## V_Ga in the near-interface region of an amorphous SiO2/amorphous InGaZnO4 heterostructure, in the amorphous InGaZnO4, 2.6 Å away from interface 1
DFT-HSE06 results
remark: one site in one model; a metastable level; the defect moves or rebonds away from this site; includes a wider rearrangement of the stack; this method missed its lab check
defect level (+2/+1) above E_V of a-InGaZnO4: 1.18 eV